Formula & Symmetry & Case & Method & Remark & Result \\
\hline
LaAuO & P4/nmm & (101) surface, 14.1 Å film & HSE12s & - & computed band gap 0.71 eV \\
hexagonal YGaO₃ & No. 185 & Be dopant on a Ga site (Be_{Ga}), 1 in 6 & DD-RSH-CAM & doubtful & computed widest gap near the Fermi level 4.251 eV \\
(112̄0) AlSiCN surface & No. 156 & 9.3 Å film & HSE & - & surface energy 2.63 J/m² \\
(010) GaAlSSe₂ surface & No. 9 & 11.5 Å film & HSE12s+SOC & - & electron affinity 3.60 eV \\
PtIn4 & P4/nbm & - & WC & doubtful & density of states within about 0.2 eV of the Fermi level 0.379 states/eV per atom \\
CoNiGeSi & No. 25 & - & PET-OMat-S (machine-learned potential) & doubtful: it relaxed to a cell whose proportions differ from the given one's by over 8% & formation energy -0.27 eV per atom \\
YHSe₂ & - & neutral vacancy on the Y sublattice (V_{Y}) in a sheet, 32-atom cell & r²SCAN & doubtful & ionization potential 5.34 eV \\
RhCu3Al6 & P3m1 & Sn substituting for Al (site 1 of 6), 1 in 18 & OFR2 & - & density of states within about 0.4 eV of the Fermi level 0.216 states/eV per atom \\
MgPd3O6 & Cmmm & neutral Mg vacancy, 40-atom cell & GGA-PBEsol & doubtful: the moment doesn't fit the electron count, so bands are partly filled on this k-mesh & computed widest gap near the Fermi level 0.378 eV; computed gap between filled and empty levels 0.000 eV \\
(110) Pd₂NiAu₃Sn₆ surface & No. 12 & 8.1 Å film & GGA-PBEsol & - & work function 4.46 eV \\
Ag₂CrGaO₄ & No. 12 & neutral vacancy on the O sublattice (V_{O}) (next to 1 Ag and 3 Ga), 32-atom cell & GGA-PBEsol & - & net spin moment of the cell 0.000 μB; largest spin moment on one atom 2.412 μB \\
(010) Hf₄TiC₂N₃ surface & No. 71 & 9.0 Å film & HSE & doubtful: it includes the strain energy of another functional's geometry & surface energy 1.52 J/m² \\